Calculated properties

crystal & functional & remark & energy at the top of the permeation barrier, measured from the gas-phase level [eV] & barrier to pass through the sheet from its deepest physisorption well [eV] \\
\hline
one NO molecule on free-standing graphene with a six-atom hole (one ring) whose 6 rim atoms are replaced by O & RPBE-D3(0) on r²SCAN+rVV10 geometries & r2SCAN+rVV10 missed its lab check on the few such cases measured; partly strain, at r2SCAN+rVV10's lattice constant & 0.121 & 0.275 \\